Compound & Space group & Functional & Volume per atom [Å³/atom] \\
\hline
Mg$_5$C & R$\bar{3}$m, no. 166 & r2SCAN+D3(BJ) & 20 \\
Al$_2$Pt$_2$LaZn & P$\bar{3}$m1, no. 164 & GGA-PBEsol & 19 \\